Calculated properties

HSE06 on r2SCAN geometries gives an H atom (neighbours In at 1.70 Å (which has 3 O); nearest O at 3.18 and 3.24 Å; H at 2.27 Å) at an O vacancy holding two H (charge 0; as two H on metals; the missing O was bonded to 2 In and 1 Ga; nearest metals Ga at 1.9 Å, In at 2.3 Å, In at 2.3 Å, In at 3.5 Å and Zn at 4.0 Å) in low-density amorphous InGaZnO$_{4}$ (4.75 g/cm³) (remark: such values missed their lab check, which had only other elements; a learned potential made the glass) a C_Q (e²qQ/h) of ²H of 0.067 MHz and an EFG tensor asymmetry of 0.01.